Simulation summary

Compound & System & Functional & Remark & IR intensity per cell from the dynamic dipole normal to the surface [km/mol] \\
\hline
α-cristobalite SiO$_2$(101) surface with 4.9 single silanol groups per nm² & band of the rock of CH2 bonded to C and N (mixed with the rock of CH3 bonded to C; 2 modes per cell) at the reacting site after the step O-H* + SiMe3(NEt2) → O-SiMe2(NEt2)* + CH4, cell covering 1.6 square nanometres & rev-vdW-DF2 & not checked against measurements; the product may have lower forms & 1.4 \\